First-principles data

Formula & Symmetry & Theory & Remark & Result \\
\hline
LiZnN & F-43m & PBEsol & - & G$_{VRH}$ 93.59 GPa; Young's modulus (Voigt–Reuss–Hill average) 225.7 GPa; elastic modulus C$_{11}$ 293.3 GPa; elastic modulus C$_{12}$ 44.96 GPa; elastic modulus C$_{44}$ 77.37 GPa \\
Ba$_{2}$AuP & Fm$\bar{3}$m, #225 & MACE-MPA-0 (machine-learned potential) & - & G$_{VRH}$ 15.87 GPa; Young's modulus (Voigt–Reuss–Hill average) 40.55 GPa; elastic modulus C$_{11}$ 58.57 GPa; elastic modulus C$_{12}$ 16.28 GPa; elastic modulus C$_{44}$ 13.08 GPa; VRH Poisson's ratio 0.278 \\
CsK3Cl4 & Cmmm & PBEsol & - & G$_{VRH}$ 8.72 GPa; Young's modulus (Voigt–Reuss–Hill average) 22.36 GPa; VRH Poisson's ratio 0.282; longitudinal sound speed in the polycrystalline material 3.421 km s⁻¹; transverse sound velocity v$_{t}$ of the polycrystalline aggregate 1.886 km s⁻¹ \\
NbTi$_{3}$C$_{2}$N$_{2}$ & I4/mmm, #139 & PET-OMAD-S (machine-learned potential) & - & G$_{VRH}$ 165.6 GPa; Young's modulus (Voigt–Reuss–Hill average) 406.8 GPa; elastic modulus C$_{11}$ 546.2 GPa; elastic modulus C$_{12}$ 98.37 GPa; elastic modulus C$_{13}$ 103.3 GPa; elastic modulus C$_{33}$ 544.2 GPa \\
LiCaScF6 & P-6 & PBEsol & - & G$_{VRH}$ 42.43 GPa; Young's modulus (Voigt–Reuss–Hill average) 110.7 GPa; elastic modulus C$_{11}$ 137.6 GPa; elastic modulus C$_{12}$ 71.01 GPa; elastic modulus C$_{13}$ 68.32 GPa \\
CuInGa$_{4}$S$_{8}$ & P$\bar{4}$2m, #111 & PBEsol & - & G$_{VRH}$ 26.83 GPa; Young's modulus (Voigt–Reuss–Hill average) 67.74 GPa; elastic modulus C$_{11}$ 73.52 GPa; elastic modulus C$_{12}$ 48.85 GPa; elastic modulus C$_{13}$ 30.69 GPa \\
Ti3Co2Cu & P-3m1 & EAM (force field) & - & G$_{VRH}$ 31.16 GPa; Young's modulus (Voigt–Reuss–Hill average) 86.27 GPa; elastic modulus C$_{11}$ 212.1 GPa; elastic modulus C$_{12}$ 94.37 GPa; elastic modulus C$_{13}$ 66.53 GPa; elastic modulus C$_{33}$ 239.9 GPa \\
Ti$_{4}$RhIn & P4/mmm, #123 & MACE-MPA-0 (machine-learned potential) & - & G$_{VRH}$ 48.53 GPa; Young's modulus (Voigt–Reuss–Hill average) 129.0 GPa; elastic modulus C$_{11}$ 212.1 GPa; elastic modulus C$_{12}$ 90.82 GPa; elastic modulus C$_{13}$ 111.0 GPa; elastic modulus C$_{33}$ 124.4 GPa \\
Mg$_{3}$CdSe$_{2}$Te$_{2}$ & R3m, #160 & PET-MAD-S 1.6 (machine-learned potential) & - & G$_{VRH}$ 15.32 GPa; Young's modulus (Voigt–Reuss–Hill average) 40.86 GPa; elastic modulus C$_{11}$ 64.85 GPa; elastic modulus C$_{12}$ 29.87 GPa; elastic modulus C$_{13}$ 26.51 GPa; elastic modulus C$_{33}$ 72.07 GPa \\
ZnAl2SeTe3 & P1 & PET-MAD-S 1.6+D3(BJ) (machine-learned potential) & - & G$_{VRH}$ 23.83 GPa; Young's modulus (Voigt–Reuss–Hill average) 58.95 GPa; VRH Poisson's ratio 0.237; longitudinal sound speed in the polycrystalline material 3.786 km s⁻¹; transverse sound velocity v$_{t}$ of the polycrystalline aggregate 2.223 km s⁻¹; Debye temperature (elastic) 239.9 K \\
MnPt$_{2}$Ga & P4/mmm, #123 & SevenNet-0 (machine-learned potential) & not the ground state & G$_{VRH}$ 16.85 GPa; Young's modulus (Voigt–Reuss–Hill average) 48.86 GPa; elastic modulus C$_{11}$ 220.4 GPa; elastic modulus C$_{12}$ 146.4 GPa; elastic modulus C$_{13}$ 133.2 GPa; elastic modulus C$_{33}$ 209.4 GPa \\
NbCu$_{3}$ & I4/mmm, #139 & PET-OMAD-S (machine-learned potential) & - & G$_{VRH}$ 41.30 GPa; Young's modulus (Voigt–Reuss–Hill average) 114.4 GPa; elastic modulus C$_{11}$ 255.3 GPa; elastic modulus C$_{12}$ 83.29 GPa; elastic modulus C$_{13}$ 157.0 GPa; elastic modulus C$_{33}$ 183.0 GPa \\
ScClBr$_{2}$ & C2/m, #12 & PET-MAD-S 1.6+D3(BJ) (machine-learned potential) & - & G$_{VRH}$ 8.09 GPa; Young's modulus (Voigt–Reuss–Hill average) 20.28 GPa; highest zone-center phonon frequency of the computed cell 327.3 cm-1; VRH Poisson's ratio 0.254 \\
Sn$_{2}$Si$_{8}$GeC & Cm, #8 & PBEsol & - & G$_{VRH}$ 52.41 GPa; Young's modulus (Voigt–Reuss–Hill average) 130.8 GPa; highest zone-center phonon frequency of the computed cell 675.0 cm-1; mixing enthalpy with respect to P3m1 SnSi$_{4}$C and P3m1 SnSi$_{4}$Ge 12.22 meV/atom; VRH Poisson's ratio 0.248; H$_{V}$ (empirical estimate) 7.914 GPa \\
Ca$_{2}$PN$_{3}$ & Cmc2$_{1}$, #36 & PET-MAD-S 1.6+D3(BJ) (machine-learned potential) & - & G$_{VRH}$ 62.44 GPa; Young's modulus (Voigt–Reuss–Hill average) 161.7 GPa; VRH Poisson's ratio 0.295; longitudinal sound speed in the polycrystalline material 8.271 km s⁻¹; transverse sound velocity v$_{t}$ of the polycrystalline aggregate 4.461 km s⁻¹; Debye temperature (elastic) 622.5 K \\
Sr$_{2}$PdPtSn$_{6}$ & Amm2, #38 & PET-MAD-S 1.6 (machine-learned potential) & - & G$_{VRH}$ 17.41 GPa; Young's modulus (Voigt–Reuss–Hill average) 47.77 GPa; highest zone-center phonon frequency of the computed cell 193.7 cm-1; mixing enthalpy with respect to I4mm SrPdSn$_{3}$ and I4mm SrPtSn$_{3}$ 0.398 meV/atom; VRH Poisson's ratio 0.372; longitudinal sound speed in the polycrystalline material 3.379 km s⁻¹ \\
Y3TiO & Pm-3m & SevenNet-l3i5 (machine-learned potential) & - & G$_{VRH}$ 30.26 GPa; Young's modulus (Voigt–Reuss–Hill average) 82.52 GPa; elastic modulus C$_{11}$ 144.2 GPa; elastic modulus C$_{12}$ 79.12 GPa; elastic modulus C$_{44}$ 28.83 GPa; VRH Poisson's ratio 0.364 \\
Mg3SnTe4 & P4/mmm & HSE06 & - & G$_{VRH}$ 29.88 GPa; Young's modulus (Voigt–Reuss–Hill average) 74.34 GPa; elastic modulus C$_{11}$ 82.60 GPa; elastic modulus C$_{12}$ 37.98 GPa; elastic modulus C$_{13}$ 22.63 GPa; elastic modulus C$_{33}$ 104.5 GPa \\
ZrSc$_{7}$As$_{4}$ & I$\bar{4}$2m, #121 & PET-OMat-S (machine-learned potential) & - & G$_{VRH}$ 50.80 GPa; Young's modulus (Voigt–Reuss–Hill average) 127.5 GPa; elastic modulus C$_{11}$ 152.3 GPa; elastic modulus C$_{12}$ 39.21 GPa; elastic modulus C$_{13}$ 52.16 GPa; elastic modulus C$_{33}$ 195.0 GPa \\
Sc$_{4}$La$_{3}$BiO$_{12}$ & P1, #1 & MACE-MPA-0 (machine-learned potential) & - & G$_{VRH}$ 67.76 GPa; Young's modulus (Voigt–Reuss–Hill average) 171.0 GPa; highest zone-center phonon frequency of the computed cell 660.1 cm-1; mixing enthalpy with respect to Cc ScBiO$_{3}$ and Cc ScLaO$_{3}$ 7.967 meV/atom; VRH Poisson's ratio 0.262; longitudinal sound speed in the polycrystalline material 5.920 km s⁻¹ \\
Ba$_{3}$Sr$_{3}$B$_{2}$P$_{2}$O$_{6}$ & P$\bar{6}$m2, #187 & PBEsol & - & G$_{VRH}$ 33.02 GPa; Young's modulus (Voigt–Reuss–Hill average) 82.31 GPa; highest zone-center phonon frequency of the computed cell 1221 cm-1; mixing enthalpy with respect to P63/mmc Sr$_{3}$BPO$_{3}$ and P63/mmc Ba$_{3}$BPO$_{3}$ 14.82 meV/atom; VRH Poisson's ratio 0.246; longitudinal sound speed in the polycrystalline material 4.725 km s⁻¹ \\
VRuGe & P$\bar{6}$m2, #187 & PET-MAD-S 1.6 (machine-learned potential) & - & G$_{VRH}$ 46.57 GPa; Young's modulus (Voigt–Reuss–Hill average) 129.4 GPa; elastic modulus C$_{11}$ 341.9 GPa; elastic modulus C$_{12}$ 261.2 GPa; elastic modulus C$_{13}$ 54.03 GPa; elastic modulus C$_{33}$ 367.7 GPa \\
Zn3Hg2Te5 & R3m & Stillinger-Weber (force field) & - & G$_{VRH}$ 17.75 GPa; Young's modulus (Voigt–Reuss–Hill average) 47.48 GPa; elastic modulus C$_{11}$ 79.31 GPa; elastic modulus C$_{12}$ 38.49 GPa; elastic modulus C$_{13}$ 33.38 GPa; elastic modulus C$_{33}$ 71.48 GPa \\
ordered InP$_{0.5}$Sb$_{0.5}$ & R3m, #160 & LDA & - & G$_{VRH}$ 25.14 GPa; Young's modulus (Voigt–Reuss–Hill average) 65.50 GPa; elastic modulus C$_{11}$ 92.17 GPa; elastic modulus C$_{12}$ 39.84 GPa; elastic modulus C$_{13}$ 32.54 GPa; elastic modulus C$_{33}$ 104.3 GPa \\